PBE+D3(BJ) predicts that ZrTiTe4 (space group P2/m) has a mean spacing of the layers of 6.418 Å.

PBE+D3(BJ) predicts that Sb₂S₃ (space group C2/m, no. 12) has a mean spacing of the layers of 8.956 Å.

PBE+D3(BJ) predicts that Hf₂ZrSe₆ (hafnium zirconium selenide) (space group C2/m, no. 12) has a mean spacing of the layers of 6.070 Å.

rVV10 predicts that ordered Sn₀.₅Ge₀.₅Bi₂Te₄ (space group C2/m, no. 12) has a mean spacing of the layers of 14.01 Å.

PBE+D3(BJ) gives ZnPS₃ (space group C2/m, no. 12) a mean spacing of the layers of 6.352 Å.

PBE+D3(BJ) gives MgP₂TiS₆ (space group C2, no. 5) (remark: not the ground state) a mean spacing of the layers of 6.270 Å.

PBE+D3(BJ) predicts that Mo₃S₄Te₂ (space group Cm, no. 8) has a mean spacing of the layers of 6.330 Å.

r²SCAN+D3(BJ) predicts that ordered PtS₀.₂₅Se₁.₇₅ (space group Pm, no. 6) has a mean spacing of the layers of 5.221 Å.

PBE+D3(BJ) gives Hf₂ZrNb₂S₁₀ (hafnium zirconium niobium sulfide) (space group Cm, no. 8) a mean spacing of the layers of 5.726 Å.

PBE+D3(BJ) predicts that Cd2ZnCl6 (space group C2/m) has a mean spacing of the layers of 5.824 Å.

PBE+D3(BJ) gives ordered W₀.₅Mo₀.₅S₀.₅Se₁.₅ (space group Cm, no. 8) a mean spacing of the layers of 6.272 Å.

r²SCAN+D3(BJ) gives HfZr₂SnS₈ (hafnium zirconium tin sulfide) (space group Cm, no. 8) a mean spacing of the layers of 5.886 Å.

rVV10 predicts that TaSnTe₄ (tantalum tin telluride) (space group P2/m, no. 10) has a mean spacing of the layers of 6.463 Å.

PBE+D3(BJ) predicts that MgH4ZnO4 (space group P2/m) has a mean spacing of the layers of 4.571 Å.

PBE+D3(BJ) gives SnPtSe4 (space group C2/m) a mean spacing of the layers of 5.457 Å.

PBE+D3(BJ) gives SnSSe (space group Cm, no. 8) a mean spacing of the layers of 5.927 Å.

rVV10 gives W2MoS6 (space group Cm) a mean spacing of the layers of 6.202 Å.

rev-vdW-DF2 predicts that alpha-Hg2MoO4 (space group C2/c) has a mean spacing of the layers of 5.853 Å.

r²SCAN+D3(BJ) gives TaWMo₂S₈ (tantalum tungsten molybdenum sulfide) (space group Cm, no. 8) a mean spacing of the layers of 6.048 Å.

PBE+D3(BJ) gives CaCdBr₄ (calcium cadmium bromide) (space group P2/m, no. 10) a mean spacing of the layers of 6.302 Å.

PBE+D3(BJ) gives ordered Sn₀.₅Ge₀.₅SSe (space group P2/m, no. 10) a mean spacing of the layers of 5.827 Å.

PBE+D3(BJ) gives InGaSeTe (space group Cm) a mean spacing of the layers of 8.346 Å.

r²SCAN+D3(BJ) predicts that Mo2S3Se (space group Cm) has a mean spacing of the layers of 6.235 Å.

r²SCAN+D3(BJ) predicts that ordered InSe₀.₇₅S₀.₂₅ (space group C2/m, no. 12) has a mean spacing of the layers of 8.418 Å.

rev-vdW-DF2 gives PdSeO₃ (space group P2₁/m, no. 11) a mean spacing of the layers of 6.031 Å.

PBE+D3(BJ) gives NbWS3Se (space group C2/m) a mean spacing of the layers of 6.084 Å.

PBE+D3(BJ) gives Zr₃TaSe₈ (zirconium tantalum selenide) (space group P2/m, no. 10) a mean spacing of the layers of 6.043 Å.

rev-vdW-DF2 gives Ge2SSe (space group P21/m) a mean spacing of the layers of 5.378 Å.

PBE+D3(BJ) predicts that ZrSnSe₄ (zirconium tin selenide) (space group P2/m, no. 10) has a mean spacing of the layers of 5.960 Å.

PBE+D3(BJ) predicts that Hf₃VSe₈ (hafnium vanadium selenide) (space group C2/m, no. 12) (remark: doubtful) has a mean spacing of the layers of 6.027 Å.

PBE+D3(BJ) predicts that Hf3S4Se2 (space group C2/m) has a mean spacing of the layers of 5.899 Å.

PBE+D3(BJ) gives ordered BiSbS₀.₅Te₂.₅ (space group Pm, no. 6) a mean spacing of the layers of 9.978 Å.